Computed values

MACE-MPA-0 (machine-learned potential) gives Fe2PtNi in Cmmm a formation energy per atom of -0.13 eV per atom.